Simulation summary

| Formula | System | Functional | net spin moment [μ_B/atom] |
|---|---|---|---|
| Mg2Cr2O7 | film, in (110) orientation,, about 15 Å thick (on the ordered crystal's own axes), with Se for the outermost O | r²SCAN | 0.30 |